DFT results

[r²SCAN] triclinic silver(II) disulfate (AgS2O7) (P-1), at 300 K: median lifetime of the phonons responsible for heat conduction along the hardest heat-flow direction = 3.2 ps
[r²SCAN] orthorhombic Sc3As2 (Pnma): Weiss constant θ = 95 K
[r²SCAN with spin–orbit coupling] hexagonal Ca2CuZn2P3 (P63/mmc), conduction electrons (remark: The undoped crystal's own electrons and holes change the coefficient by 10 μV/K or more up to 10¹⁹ per cm³ at 600 K and up to 10²⁰ at 900 K, and the second set's often at heavier doping and lower temperature too. Those values, of which some even have their sign reversed, hang on the gap, and on giving electrons and holes the same relaxation time. r2SCAN usually makes a gap too narrow. HSE06 gives these bands a gap of 0.88 eV): absolute Seebeck coefficient S(T = 900 K) at doping level N = 1e+18 cm⁻³ = 15 μV/K
[r²SCAN] monoclinic Ir2ZnIn2 (C2/c), Mössbauer hyperfine parameters of 193Ir: Ir quadrupole splitting = -5.03 mm/s, principal component of the electric field gradient at the iridium site = -32.6 ×10²¹ V/m², asymmetry parameter of the electric field gradient at Ir = 0.09
[r²SCAN+rVV10] Cu2AuF8 (P-1): saturation magnetization = 0.25 T, spin polarization at the Fermi level = -100 %
[r²SCAN+rVV10] monoclinic CoSn3Te (P21): elastic constant C25 = -0.2 GPa
[r²SCAN] orthorhombic TaVRhPt (Pmmm): principal component of the electric field gradient at the tantalum site = -4.27 ×10²¹ V/m², asymmetry parameter of the electric field gradient at Ta = 0.53, magnitude of C_Q(Ta) = 327 MHz, highest ν_NQR(Ta) = 68.0 MHz, asymmetry parameter of the electric field gradient at V = 0.12
[HSE06] rhombohedral Bi2Se2S (R3m), Se antisite on the Bi site, site 3a at 0 0 0 (remark: further charges may be stable): trap level E_t − E_v (+/−) = 0.57 eV, trap depth E_c − E_t (+/−) = 0.54 eV
[r²SCAN+rVV10] triclinic C12H12AuClF6N3P (P-1), Mössbauer hyperfine parameters of 197Au: Au quadrupole splitting = 2.15 mm/s, principal component of the electric field gradient at the gold site = 20.1 ×10²¹ V/m², asymmetry parameter of the electric field gradient at Au = 0.22
[r²SCAN] monoclinic La6NiAu2 (P21/c): magnitude of C_Q(Au) = 210 MHz, highest ν_NQR(Au) = 111 MHz
[r²SCAN] tetragonal CaPtZnGe2 (I-4m2): asymmetry parameter of the electric field gradient at Ge = 0.24
[HSE06 with spin–orbit coupling] Rb2As3 (Fmmm), electrons: absolute Seebeck coefficient S(T = 300 K) at doping level N = 1e+18 cm⁻³ = -563 μV/K, absolute Seebeck coefficient S(T = 300 K) at doping level N = 1e+19 cm⁻³ = -368 μV/K, absolute Seebeck coefficient S(T = 300 K) at doping level N = 1e+20 cm⁻³ = -196 μV/K, absolute Seebeck coefficient S(T = 300 K) at doping level N = 1e+21 cm⁻³ = -101 μV/K
[r²SCAN with HSE06 band edges] Sr2LaGaO5 (Fmmm), V on Ga's site, in the growth that favours it most: formation energy for E_F in the middle of the band gap = 0.47 eV
[r²SCAN] Ta2NiPt (P4mm): principal component of the electric field gradient at the platinum site = -17.0 ×10²¹ V/m², asymmetry parameter of the electric field gradient at Pt = 0.00
[r²SCAN] tetragonal Ba2CaSi4B2O14 (I-42m), at 300 K: κ_L along a in a single 100 nm grain = 1.9 W m-1 K-1, κ_L ∥ b (within one 100 nm grain) = 1.9 W m-1 K-1, phonon thermal conductivity in the c direction inside one 100 nm grain = 1.7 W m-1 K-1
[r²SCAN] triclinic CuRuO(AsO4) (P-1): principal component of the electric field gradient at the copper site = -7.00 ×10²¹ V/m², asymmetry parameter of the electric field gradient at Cu = 0.53, magnitude of C_Q(Cu) = 37.2 MHz, highest ν_NQR(Cu) = 19.5 MHz, principal component of the electric field gradient at the arsenic site = -4.57 ×10²¹ V/m², asymmetry parameter of the electric field gradient at As = 0.42